First-principles data

Task: estimate the rSCAN result for C6H8Br2N2Ni in No. 13 (remark: doubtful: it includes the strain energy of another functional's geometry).
Answer: formation energy per atom -0.3 eV/atom

Q: What does GGA-PBEsol give for ordered Hf0.5Ti0.5SiO4 in No. 119?
A: The formation energy per atom is -3.1 eV/atom.